DFT results

## Nb8Ir (space group Fmmm, orthorhombic)
PBEsol results
remark: without LO-TO splitting
maximum zone-center phonon frequency (no LO-TO splitting): 230 cm⁻¹

## (11-20) CdAl4Sb4S surface (space group R3m, rhombohedral), 6.5 Å film
mBEEF results
theoretical direct gap Eg,dir: 0.680 eV

## MgPbSe2 (space group C2/m)
HSE06 results
volume: 25.2 Å3/atom

## BaY2Ag3 (space group P4/mmm, tetragonal)
PET-OMat-S (machine-learned potential) results
frequency of the lowest Γ-point optical mode (negative values denote imaginary frequencies): 44.41 cm⁻¹

## Y8ZnTe4Se3 (space group R-3m, rhombohedral)
r²SCAN results
a: 8.407 angstrom
unit-cell edge length c: 21.11 angstrom

## HoFe3BC (space group P63/mmc, hexagonal)
PET-OMat-S (machine-learned potential) results
transverse elastic wave velocity in the polycrystal: 3.486 km/s
elastic-constant Debye temperature TD: 527.0 K

## ordered Hf0.6Zr0.4Se2 (space group C2/m, monoclinic), nanosheet, 2 layers
rVV10 results
energy of cleavage: 0.43 J/m^2

## VWSn (space group I4/mmm, tetragonal)
r²SCAN results
mean density of states in a window of roughly ±0.2 eV centred on EF: 0.881 states/eV per atom
Voigt–Reuss–Hill shear modulus: 56.48 GPa
VRH-averaged elastic modulus E: 151.0 GPa
c11: 224.8 GPa
c12: 119.4 GPa
c13: 124.7 GPa

## Ti4Mo2Si5 (space group C2/c, monoclinic), Ga incorporated on the Si sublattice (GaSi) (next to 4 Mo, 2 Si and 4 Ti), 1 in 20
PET-OMAD-S (machine-learned potential) results
ΔE_sub: 0.81 eV

## Ru3Ir2NiAl2, (110)-cut slab, about 8 Å thick (on the ordered crystal's own axes), with Ga for the outermost Al
PBEsol results
mean nearest-neighbour distance: 2.512 angstrom
thickness excluding van der Waals radii: 6.275 angstrom
distance from a substituent to the closest unsubstituted atom of the slab: 2.482 angstrom

## AuGaSe2 (space group I-42m)
HSE06 results
a: 5.653 angstrom
unit-cell edge length c: 13.65 angstrom
calculated density: 6.465 g/cm³
mean nearest-neighbour distance: 2.428 angstrom
smallest interatomic separation: 2.404 angstrom

## SrSnO3 (strontium tin oxide) (space group Imma, orthorhombic), C incorporated on the O sublattice (CO) (3-fold site), 1 in 18
r²SCAN results
ΔE_sub: 7.74 eV